| compound | symmetry | method | remark | result |
|---|---|---|---|---|
| Cr2Yb2C3 | C2/m | r2SCAN meta-GGA | the magnetic order is undecided | maximum on-site magnetic moment 0.70 μ_B; magnetisation μ0M 0.00 T; spin polarization ratio at the Fermi energy (absolute value) 0.00 %; ferromagnetic stabilization energy relative to the lowest competing magnetic order -2 meV per magnetic atom |
| Sr5Ga2 | C2/c | r2SCAN meta-GGA | - | maximum on-site magnetic moment 0.22 μ_B; magnetisation μ0M 0.00 T; spin polarization ratio at the Fermi energy (absolute value) 94 %; ferromagnetic stabilization energy relative to the lowest competing magnetic order 15 meV per magnetic atom |
| V2HfO6 | Pbcn | r2SCANh | the magnetic order is undecided | maximum on-site magnetic moment 0.76 μ_B; magnetisation μ0M 0.26 T; ferromagnetic stabilization energy relative to the lowest competing magnetic order 1 meV per magnetic atom |
| MoYO3 | Pnma | r2SCANh | - | maximum on-site magnetic moment 1.56 μ_B; magnetisation μ0M 0.00 T; ferromagnetic stabilization energy relative to the lowest competing magnetic order -125 meV per magnetic atom |